Calculations on AsGa<sub>4</sub>InP<sub>4</sub> (R3m) with OFR2 (remark: doubtful: it includes the strain energy of another functional's geometry) yield a heat of formation of -0.40 eV atom⁻¹.

With HSE06+D3(BJ), we obtain for NbS<sub>2</sub>Se<sub>2</sub>W (P-6m2) a heat of formation of -0.93 eV atom⁻¹.

With SevenNet-0 (machine-learned potential), we obtain for Y4N3 (I4/mmm) a heat of formation of -1.42 eV atom⁻¹.

With rev-vdW-DF2, we obtain for ordered In<sub>0.2</sub>Ga<sub>0.8</sub>P (R3m) (remark: doubtful: it includes the strain energy of another functional's geometry) a heat of formation of -0.34 eV atom⁻¹.

With r2SCAN+SOC, we obtain for Cu<sub>2</sub>HfZn (P4/mmm) a heat of formation of 0.00 eV atom⁻¹.

With TM, we obtain for PbSiSn<sub>2</sub> (P-6m2) (remark: doubtful: the cell isn't fully relaxed) a heat of formation of 0.27 eV atom⁻¹.

Calculations on Sc2Rh3In2 (R-3m) with N12 yield a heat of formation of -0.69 eV atom⁻¹.

With HSE06, we obtain for Re6AlGe (Pm-3) a heat of formation of 0.24 eV atom⁻¹.

Calculations on Rb3InH6 (Fm-3m) with r2SCAN yield a heat of formation of -0.15 eV atom⁻¹.

With TM, we obtain for C<sub>2</sub>NbTi<sub>2</sub> (C2/c) (remark: doubtful: it includes the strain energy of another functional's geometry) a heat of formation of -0.77 eV atom⁻¹.

With PBEsol, we obtain for Cl<sub>2</sub>I<sub>4</sub>Rb<sub>2</sub>Ti (C2/m) a heat of formation of -1.47 eV atom⁻¹.

With PBEsol, we obtain for K4CdAs2 (R-3m) a heat of formation of -0.39 eV atom⁻¹.